Calculated properties

## (110)-oriented silicon in which every top surface atom carries one H atom, etch step (*Si)SiCl3 → *SiCl + SiCl2(g) (SiCl2 leaving; once the site has reacted with 2 HCl), A_cell = 1.25 nm²
HSE06-D3(BJ)//r²SCAN+rVV10 results
remark: r2SCAN+rVV10 missed its lab check on barriers; a higher saddle may lie on the way; a lower path may exist; may include the relief of strain in an etched pit; other bonds change too
reverse barrier from the adsorbed products: 1.41 eV

## α-cristobalite SiO2(101) with 4.9 single silanols per nm², etch step (*NH)SiF2(CH3) + HCl(g) → *NH2 + SiClF2(CH3)(g) (HCl breaking the last Si-N back bond), 1.63 nm² cell
HSE06-D3(BJ)//r²SCAN+rVV10 results
remark: r2SCAN+rVV10 missed its lab check on barriers; a higher saddle may lie on the way; the saddle covers only a later part of the step; the saddle covers only part of the step
reverse barrier from the adsorbed products: 0.55 eV

## hydroxylated hexagonal La2O3(0001) (10.0 OH nm⁻²), reaction OH* + NH3 → NH2* + H2O (surface group's replacement), in-plane supercell area 1.20 nm²
RPBE//r²SCAN+rVV10 results
remark: not checked against measurements; a higher saddle may lie on the way; a lower path may exist; the product isn't quite the equation's; the saddle covers only a later part of the step; the saddle covers only part of the step
reverse barrier from the adsorbed products: 0.02 eV

## SiO2 layer on Si0.75Ge0.25(110) strained to match silicon in-plane, Si dangling bond (backed by three Si, a centre of the Pb family) near the interface, 0.9 Å into the Si0.75Ge0.25 from interface 1, total charge +1, reaction: Si-H → bare Si + H in a nearby bond
HSE06 hybrid DFT results
remark: one path at one site in one model; this method missed its lab check
reverse activation energy: 0.73 eV

## O vacancy in the interfacial region between an amorphous Al2O3 film and the ZnO(11-20) substrate, 2.3 Å into the ZnO from interface 1, total charge +2, reaction: H in the O vacancy + H on a nearby anion → the vacancy + H2
r2SCAN meta-GGA results
remark: one path at one site in one model; the H2 is bound to the site; the end is hardly a minimum; not checked against measurements
reverse activation energy: 0.01 eV
total-energy change from initial to final state: 1.08 eV

## NH2/NH-terminated a-Si3N4 (4.3 NH2 nm⁻², 4.3 NH nm⁻²), etch step (*N)3Si(NH2) + HCl(g) → (*N)3SiCl + NH3(g) (HCl replacing NH2), scission of the 1.72 Å bond at the Si with starting Si-N bonds of 1.72, 1.75, 1.77 and 1.77 Å, in-plane cell area 1.16 nm²
HSE06-D3(BJ)//r²SCAN+rVV10 with a CCSD(T) cluster correction results
remark: r2SCAN+rVV10 missed its lab check on barriers; a higher saddle may lie on the way; its edge-sharing tetrahedra may be unusually reactive; one patch of a glass that a learned potential made; one site of one small amorphous model; the saddle covers only a later part of the step; the saddle covers only part of the step; the surface is metastable, as it has a lower form
reverse barrier from the adsorbed products: 1.63 eV

## chlorinated (-111) facet of m-HfO2 carrying 9.2 Cl per square nanometre, ligand transfer Cl* + HBr → Br* + HCl, which hands Br to a top Hf atom (originally bonded to 4 O and 3 Cl), 1.31 nm² slab cell
r²SCAN+rVV10 results
remark: this method missed its lab check on barriers; a far lower form of the product probably exists; a lower path may exist; includes the strain of a crowded layer
reverse barrier from the adsorbed products: 1.47 eV

## 2×1-reconstructed Ge(001), otherwise H-terminated, reaction SiH2CH3* + H* → SiH2* + CH4(g) (elimination from an adsorbed fragment; the group's CH3 leaves with the other site's H) at the two atoms of one dimer (Ge-SiH2CH3 and Ge-H), in-plane supercell area 2.56 nm²
r²SCAN+rVV10 results
remark: not checked against measurements; the path's product lies well above the lowest
reverse barrier from the adsorbed products: 0.99 eV